compound; space group; system; functional; result
tetragonal Ca2Rh4AuSb3 (calcium rhodium gold antimonide); P-4m2; Mössbauer hyperfine parameters of 197Au; r2SCAN; "ΔEQ(Au) -0.07 mm/s; EFG Vzz (Au) -0.66 ×10²¹ V/m²; asymmetry parameter of the electric field gradient at Au 0.00"
monoclinic Ni3Au2Zn4 intermetallic; C2/m; -; r2SCAN; "EFG Vzz (Au) 12.7 ×10²¹ V/m²; asymmetry parameter of the electric field gradient at Au 0.42; unsigned quadrupole coupling constant (QCC) of Au 168 MHz; position of the highest-frequency peak in the gold NQR spectrum 86.3 MHz"
NaSr2AmTi4O12; P-42m; -; r2SCAN; "6d orbital population per Am atom (occupied states) 1.1; centre of gravity of the occupied Am 6d states with respect to the top of the valence band -4.19 eV; 5f orbital population per Am atom (occupied states) 6.2; centre of gravity of the occupied Am 5f states with respect to the top of the valence band -0.77 eV; 3d orbital population per Ti atom (occupied states) 2.0; centre of gravity of the occupied Ti 3d states with respect to the top of the valence band -4.45 eV"
BaAuZnSn2; I-4m2; -; r2SCAN; "unsigned quadrupole coupling constant (QCC) of Au 125 MHz; position of the highest-frequency peak in the gold NQR spectrum 62.4 MHz"